First-principles data

Within LC-ωPBE, tetragonal Ti₂NiPtGe₂ (P-4m2) (remark: doubtful: it includes the strain energy of another functional's geometry) is found to have a mixing energy relative to TiPtGe and TiNiGe in the F-43m structure of 31.87 meV/atom.